## Ga1 N1, K atom occupying a Ga lattice site, charge +1, spin 3/2, about Cs symmetry, nucleus: Ga with 4 N at 1.92 to 1.94 Å, 1.94 Å from the atom with the most spin, mean of 4 alike
HSE06 results
remark: a state with opposed spins is lower; the ground state is unsure
quadrupole coupling eQVzz/h of ⁶⁹Ga: 16.2 MHz
field-gradient asymmetry η: 0.80
net spin on the atom (in its Voronoi cell): -0.007 electrons
net s spin on the atom (in its PAW sphere): -0.005 electrons
net p spin on the atom (in its PAW sphere): -0.013 electrons
net d spin on the atom (in its PAW sphere): 0.008 electrons